Simulation summary

Task: estimate the LAK on r2SCAN geometries result for a Zn atom (bonded to 4 O at 1.89 to 2.05 Å) in amorphous In-Ga-Zn oxide (In:Ga:Zn = 2:1:2) (defect-free, quenched sample 6) (remark: such values missed their lab check; a learned potential made the glass).
Answer: ⁶⁷Zn C_Q -26.1 MHz

Q: What does rev-vdW-DF2//r2SCAN+rVV10 give for the ligand transfer F* + TiCl4 → Cl* + TiFCl3, which hands Cl to a top Hf atom (originally bonded to 5 F and 3 O; already with 2 Cl in place of as many F; already 2.8 Å from its original site) on fluorinated monoclinic HfO2(-111) surface at a F coverage of 18.3 nm⁻² (surface area of 1.31 nm² per cell) (remark: not checked against measurements; a ligand has nearly transferred in the adsorbed state; the starting surface has a lower form; the surface is metastable, as it has a lower form)?
A: The E_ads before reaction (negative = bound) is -0.71 eV.

Task: estimate the r2SCAN meta-GGA result for an O atom (bonded to 2 In and 2 Zn; 3.05 Å from the defect) at an O vacancy holding two H (charge +2; as one H on metal and a hydroxyl; the missing O was bonded to 1 In, 1 Ga and 2 Zn; nearest metals Zn at 2.0 Å, Zn at 2.0 Å, In at 2.2 Å, Ga at 2.4 Å and Zn at 3.4 Å) in a-In–Ga–Zn–O with cation ratio In:Ga:Zn = 1:1:2 (remark: such values missed their lab check; a learned potential made the glass).
Answer: C_Q(¹⁷O) -2.79 MHz and EFG asymmetry parameter η 0.45

Task: estimate the result of a mean-field microkinetic model on RPBE//rev-vdW-DF2 (worse than guessing on published processes) for Ru-on-Ru(10-11) thermal ALD (precursor: Ru(ethylbenzene)(1,3-butadiene), reactant: H2) (doses: 10 Pa for 2 s then 100 Pa for 10 s, with 5 s purges, PhEt: ethylbenzene) (remark: this model missed its lab check; the precursor already loosens a ligand as it lands; the model has no sink for the precursor's carbon, so any that stays limits growth; no growth of Ru, with solid C favoured; that may be false, as this functional puts deposition too far uphill).
Answer: net GPC (Ru, 100 °C) 0.00 atoms/nm², net GPC (Ru, 200 °C) 0.00 atoms/nm², net GPC (Ru, 300 °C) 0.00 atoms/nm² and net GPC (Ru, 400 °C) 0.00 atoms/nm²

Q: What does DFT-LDA give for Hf0.5Zr0.5O2:(Y,H) in the polar Pca2₁ phase, 6.25% cation-site Y and 3.12% anion-site H (σ = 0, Hf15Zr15Y2O62H2 SQS (one configuration), monodomain, direction 1 = longest axis, direction 3 = +P defined from the fluorite structure) (remark: not checked against measurements)?
A: The d33 is -3.1 pm/V, the d31 is -0.5 pm/V, the d32 is -2.5 pm/V, the d15 is -1.2 pm/V, the d24 is 8.0 pm/V and the thin-film piezoelectric coefficient d33,f along c, substrate-clamped is -4.12 pm/V.

Q: What does r2SCAN on r2SCAN+rVV10 geometries give for a surface Ge atom (bonded to 2 Si and Ge, and to Zr of the adsorbate; 0.2 Å below the adsorbate-free surface's top heavy atom; one of 2 alike) beside intact adsorbed ZrCl4 on clean p(2×2)-reconstructed Si0.5Ge0.5(100) surface with asymmetric dimers (surface coverage 0.82 nm⁻²) (remark: one random arrangement of the alloy)?
A: The Ge Bader charge (ground state) is -0.28 e and the Bader charge of Ge with the core hole (hole charge included) is -0.67 e.

Q: What does transition-state theory with Eckart tunneling on PBE0-D3(BJ)//ωB97X-D3(BJ) give for the gas-phase protolysis TiCpCl3 + HI → TiCl3I + CpH (remark: the same calculation in ωB97M-V missed its lab check on rates)?
A: The log10 of the high-pressure-limit rate constant (cm³ molecule⁻¹ s⁻¹) at 100 °C is -34.0, the log10 of the high-pressure-limit rate constant (cm³ molecule⁻¹ s⁻¹) at 200 °C is -30.0, the log10 of the high-pressure-limit rate constant (cm³ molecule⁻¹ s⁻¹) at 300 °C is -27.3 and the log10 of the high-pressure-limit rate constant (cm³ molecule⁻¹ s⁻¹) at 400 °C is -25.4.

Task: estimate the RPBE on rescaled r2SCAN geometries result for a suspended 0.82 nm diameter [0001]-oriented nanowire of Al3Ir intermetallic in P63/mmc (periodic Al20Ir7 cell of 27 atoms, current parallel to the wire, at 300 K) (remark: not checked against measurements; partly reconstructed from the ideal cut).
Answer: ballistic conductance at E − EF = -0.2 eV 1.48 G₀, ballistic conductance at E − EF = -0.1 eV 2.51 G₀, ballistic conductance at E − EF = +0.1 eV 2.68 G₀ and ballistic conductance at E − EF = +0.2 eV 2.88 G₀